Simulation summary

## free-standing (110) slab of nonpolar orthorhombic (Pbcn) Hf0.5Zr0.5O2 with 4 cation layers, 3 H2O adsorbed on each side of the slab per 39 Å² cell, Hf and Zr on alternating planes, indexed to a 5.0 × 5.7 × 5.2 Å bulk cell
one-shot HSE06 on r²SCAN+rVV10 orbitals and geometries results
remark: not checked against measurements
energy of the crystal that it was cut from relative to the bulk monoclinic (P21/c) phase: 82.6 meV per cation

## amorphous Ga-Zn oxide (Ga:Zn = 5:1), O atom (of a hydroxyl; neighbours Ga at 1.89 Å (which has 4 O), Ga at 1.94 Å (4 O); H at 0.968 Å; 0.97 Å from the defect) at interstitial H (charge +1; as a hydroxyl; nearest metals Ga at 2.5 Å, Ga at 2.6 Å, Ga at 3.1 Å, Ga at 3.4 Å and Ga at 3.5 Å), 1 eV broadening, energy scale calibrated to ZnO's measured peak
r²SCAN with a full core hole results
remark: such values missed their lab check; a learned potential made the glass
onset of the O K-edge absorption (where the cross-section reaches 0.25 Mb): 534.65 eV
centroid of the O K-edge absorption (over 528 to 548 eV): 539.49 eV
peak energy of the O K-edge absorption (1st of 4 peaks): 536.4 eV
peak energy of the O K-edge absorption (2nd of 4 peaks): 539.4 eV
peak energy of the O K-edge absorption (3rd of 4 peaks): 543.6 eV
peak energy of the O K-edge absorption (4th of 4 peaks): 546.0 eV

## nitrogen-containing SiO2 on the ±(0001) surfaces of 4H-SiC, Si atom (bonded to 1 H at 1.48 Å and 3 C at 1.88 Å; bonded to the added H; 0.8 Å into the 4H-SiC from the interface at the Si face (0001) of 4H-SiC) at an O vacancy with added 2 H (charge +2; 1.3 Å into the amorphous SiO2 from the interface at the Si face (0001) of 4H-SiC) in a stack
HSE06 ΔSCF results
remark: atoms' shifts narrowly missed their lab check; one small model of the interface; the frozen core made Si's shifts 12% too large in test molecules
core-level Si 2p binding-energy shift (relative to the same atom without the defect): 0.37 eV

## antiparallel bilayer of WGe2N4 with its upper layer shifted 5/12 of the cell's long diagonal from AbBcBbA AcCbCcA stacking, sites lettered from the bottom, anions in capitals, AbBcBbA BaAcAaB is at 1/3
r²SCAN+rVV10 results
remark: not checked against measurements
energy relative to AbBcBbA BaAcAaB stacking: 17.71 meV per unit cell
interlayer spacing between the facing atomic planes: 2.832 Å

## amorphous Ga-Zn oxide (Ga:Zn = 2:1), O atom (bonded to 2 Ga and 1 Zn at 1.85 to 2.00 Å) (the lower in coupling of 2 such), defect-free, quenched sample 8
HSE06 on r²SCAN geometries results
remark: such values missed their lab check; a learned potential made the glass; the sign means little, as η is near 1
quadrupole coupling C_Q of ¹⁷O: 5.22 MHz

## decomposition of Ni(CH2CHCH)* to Ni* + CH2CHCH* on Al/Ni-terminated NiAl(110) pre-dosed with 6.4 Al(CH3) per nm², supercell area of 0.94 nm²
RPBE//rev-vdW-DF2 results
remark: this method puts whole depositions too far uphill; the layer rearranges into a higher form than its reference, and a lower one may exist; an adsorbed state may be short-lived
reaction energy (each species adsorbed separately): 0.08 eV

## bare Co(0001), C atom (in CF; bonded to F, and to 3 Co of the surface) of reacted CF2 (split into CF (on Co) and F (on Co)), coverage 1.19 per nm²
r²SCAN ΔSCF on r²SCAN+rVV10 geometries results
remark: its lab check passed, but had no case like this; other products may be lower
core-level C 1s binding energy (from the Fermi level, calibrated to one measured line): 284.78 eV

## clean Ir(111), band of the skeletal bend at N bonded to two C and two Ir (mixed with the antisymmetric Ir-N stretch of N bonded to two C and two Ir; skeletal bend at Ir bonded to 9 Ir and N; the lower in wavenumber of 2 such; one mode per cell) at the reacting site after the step SiMe3* → SiMe2* + Me* (earlier: SiMe3(NMe2) dissociates at its bond to NMe2), 1.0 nm² surface cell
rev-vdW-DF2 results
remark: such values missed their lab check in r2SCAN+rVV10; the product may have lower forms
harmonic wavenumber: 420 cm-1

## amorphous In-Ga-Zn oxide (In:Ga:Zn = 3:1:1), metal atom (of those within 4 Å) whose 1s level changes most at an O vacancy (charge +2)
HSE06 ΔSCF on r²SCAN geometries results
remark: not checked against measurements; a learned potential made the glass; some sites include a lasting rearrangement of the glass
scatter (1σ) of the core-level Zn 2p binding-energy shift (over 8 sites where that is Zn): 0.29 eV

## β-Si3N4(0001) with 6.0 NH2 and 6.0 NH per nm², reaction N-H* + Nb(OEt)5 → N-Nb(OEt)4* + EtOH (first ligand exchange), 1.50 nm² cell
RPBE//r²SCAN+rVV10 results
remark: r2SCAN+rVV10 missed its lab check on barriers
activation barrier (from the adsorbed state): 0.85 eV
transition-state energy (relative to the separated reactants): 1.73 eV
reverse barrier (from the adsorbed products): 0.25 eV
overall barrier (largest rise from any state to a later one, desorption included): 1.73 eV

## clean AlN(10-10), surface N atom (bonded to 3 Al, and to Si of the adsorbate; 0.2 Å above the adsorbate-free surface's top heavy atom) beside reacted SiMe3(NHSiMe3) (split into C5H16NSi2 (on Al and N) and CH3 (on Al)), surface concentration Γ = 0.59 nm⁻²
HSE06 ΔSCF on r²SCAN+rVV10 geometries results
remark: its lab check passed, but had no case like this; other products may be lower
core-level N 1s binding energy (from the vacuum level of the adsorbate-free surface, calibrated to one measured line): 402.03 eV
core-level N 1s binding-energy shift (relative to the substrate's own line): 0.90 eV

## Si(110) with a monolayer of H (one on each outermost Si atom), etch step H(g) → H (on the site's neighbour Si), with the surface's Si-Si parted (the first reaction of H• near the Si-Si chain bond of (*Si)(*SiH)2SiH), cell area 1.25 nm²
HSE06-D3(BJ)//r²SCAN+rVV10 with a ωB97M-V cluster correction results
remark: not checked against measurements
reaction energy (from the separated reactants to the product): -0.93 eV

## bare GaN(10-10), C atom (bonded to O, and to N and Ga of the surface) of intact adsorbed CO, coverage 1.01 per nm²
HSE06 ΔSCF on r²SCAN+rVV10 geometries results
remark: not checked against measurements
core-level C 1s binding-energy shift (relative to C bonded to O in gaseous CO): -4.95 eV

## sinoite (Si2N2O), substitutional Mn on the Si site (Mn_Si), overall spin moment 2 μB when the defect charge is +1, 3 μB when it is 0
DFT-r2SCAN results
mass-weighted displacement ΔQ between the charge states (+1/0): 1.70 amu^½ Å
largest displacement of an atom between the charge states (+1/0): 0.27 Å

## monoclinic HfO2 in P21/c, N on O's site next to Nb on Hf's site, charge +1, spin 1/2, on the O site with 3 Hf at a mean 2.08 Å, about C1 symmetry, nucleus: Hf with 6 O at 2.02 to 2.25 Å and 1 N at 2.23 Å, 2.23 Å from the atom with the most spin
r²SCAN on HSE06 geometries results
remark: this charge is never the stable one
net spin on the atom (in its Voronoi cell): -0.007 electrons

## β2(2×4) reconstruction of otherwise bare GaAs(001), reaction PH2* + H* → PH* + H2(g) (elimination from an adsorbed fragment; the group's H leaves with the other site's H) at a threefold atom at the trench's edge and the dimer atom that it bears (Ga-PH2 and As-H), 2.55 nm² supercell
RPBE//r²SCAN+rVV10 results
remark: not checked against measurements
reaction energy (to the separated products, at the best site found): 0.45 eV

## amorphous In-Ga-Zn oxide (In:Ga:Zn = 4:1:1), In atom (bonded to 5 O and 1 H; to 6 O without the defect; 1.80 Å from the defect) at interstitial H (charge -1; as H on metal; nearest metals Zn at 1.7 Å, In at 1.8 Å, Ga at 2.8 Å, In at 3.3 Å and In at 3.4 Å)
HSE06 on r²SCAN geometries results
remark: such values missed their lab check, which had only other elements; a learned potential made the glass; usually not the lowest form at this charge
quadrupole coupling C_Q of ¹¹⁵In: -309 MHz

## Aurivillius-phase SrBi2Ta2O9 in Cmc21, In on Ta's site
DFT-HSE06 results
remark: the host's gap is unsure
transition level above valence band (0/-2): 0.84 eV
transition level below conduction band (0/-2): 2.92 eV

## amorphous 1:4:1 indium-gallium-zinc oxide, Ga atom (bonded to 6 O; 3.65 Å from the defect) at interstitial H (charge +1; as a hydroxyl; nearest metals Ga at 2.5 Å, Ga at 2.5 Å, Ga at 2.8 Å, Ga at 2.8 Å and In at 3.0 Å)
LAK on r²SCAN geometries results
remark: such values missed their lab check; a learned potential made the glass; the sign means little, as η is near 1
quadrupole coupling C_Q of ⁷¹Ga: -23.5 MHz

## hydroxylated α-Al2O3(0001) (15.3 bridging OH/nm²), band of the bend of CH bonded to two C (mixed with the C-C stretch of CH bonded to two C; antisymmetric deformation of CH3 bonded to C; the highest in wavenumber of 7 such; one mode per cell) at the reacting site after the step O-H* + Hf(MeCp)2Me(OMe) → O-Hf(MeCp)2(OMe)* + CH4, 1.4 nm² surface cell
DFT-PBEsol results
remark: not checked against measurements; the product may have lower forms; rough, from few k-points
infrared intensity (per cell, summed over both in-plane directions): 9.4 km/mol

## O vacancy near the interface of SiO2 on Si0.75Ge0.25(110) strained to Si, d = 5.1 Å from interface 1 into a-SiO2, local coordination 2 × Si
DFT-HSE06 results
remark: one site in one model; the carrier is trapped on other atoms nearby; its rebonding leaves an atom further out short of a bond; the defect moves or rebonds away from this site
net spin moment (charge state +1): 1 μB
shortest distance across the vacancy, Si-Si (charge state +1): 3.03 Å
largest Hirshfeld spin of one atom, on Si (charge state +1): 0.54 μB

## Ge (Fd-3m) with Mg on 0.781% of the Ge sites (3.4×10²⁰ cm⁻³), periodic array of neutral dopants, at the undoped r2SCAN lattice, no spin-orbit coupling, conduction band edge taken at L
TASK on r²SCAN geometries results
remark: the same calculation in HSE06 missed its lab check; the band is ill-defined at some k-points; the mass is rough, as the band is strongly mixed
optical effective mass of the holes: 0.326 m_e
unscreened plasma energy: 1.70 eV

## cubic CdTe, Cl–In complex (Cl_Te–In_Cd), charge 0, C3v symmetry, local vibrational mode: the only one, 2-fold degenerate
DFT-r2SCAN results
remark: may lie within the host's longitudinal optical band
harmonic wavenumber: 161 cm-1
harmonic wavenumber (64-site cell, one k-point): 161 cm-1
harmonic wavenumber (³⁷Cl in place of ³⁵Cl at the defect's Cl): 160 cm-1

## copper interstitial close to the amorphous HfO2/amorphous InGaZn4O7 interface, 1.7 Å into amorphous InGaZn4O7 from interface 2, bonded to 4 O at charge +3 and to 3 O + 2 Zn at charge +1
TASK results
remark: one site in one model; includes a wider rearrangement of the stack; the defect moves or rebonds away from this site; its depth differs with its charge
effective correlation energy U (charge +2): 1.67 eV